{"formula": "hexagonal La6In2Al", "sg": "P-62m", "case": "(10-10)-oriented surface, 21.9 Å thick film", "xc": "PBEsol", "density of states within about 0.2 eV of the Fermi level [states/eV per atom]": 1.502}
{"formula": "monoclinic PtPd8Zn2", "sg": "C2/m", "case": "(100)-oriented surface, 6.7 Å thick film", "xc": "mBEEF", "density of states within about 0.2 eV of the Fermi level [states/eV per atom]": 1.080}
{"formula": "tetragonal Y2Rh2Au", "sg": "P4/mbm", "case": "(101)-oriented surface, 10.1 Å thick film", "xc": "TM", "density of states within about 0.2 eV of the Fermi level [states/eV per atom]": 0.524}
{"formula": "trigonal Ru2IrO6", "sg": "P-3m1", "case": "(10-11)-oriented surface, 11.2 Å thick film", "xc": "r2SCAN", "density of states within about 0.2 eV of the Fermi level [states/eV per atom]": 0.276}
{"formula": "V4Rh4Co", "sg": "I4/mmm", "case": "(001) surface, 3.6 Å film", "xc": "HISS", "density of states within about 0.2 eV of the Fermi level [states/eV per atom]": 0.434}
{"formula": "rhombohedral Hf2PSe", "sg": "R3m", "case": "(11-20)-oriented surface, 7.2 Å thick film", "xc": "r2SCAN+rVV10", "density of states within about 0.2 eV of the Fermi level [states/eV per atom]": 0.508}
{"formula": "tetragonal YTaGe", "sg": "P4/nmm", "case": "(100)-oriented surface, 10.0 Å thick film", "xc": "r2SCAN+SOC", "density of states within about 0.2 eV of the Fermi level [states/eV per atom]": 0.807}
{"formula": "monoclinic La8Ag2Al", "sg": "C2/m", "case": "(110)-oriented surface, 14.8 Å thick film", "xc": "r2SCAN", "density of states within about 0.2 eV of the Fermi level [states/eV per atom]": 1.115}